Computed values

crystal; space group; method; D_calc [g/cm³]; energy above the convex hull of competing phases [meV/atom]; E_coh per atom [eV/atom]; N(E_F) [per eV per atom]
Ru4YB4; #86; PBE; 7.97; 17; 6.72; 0.84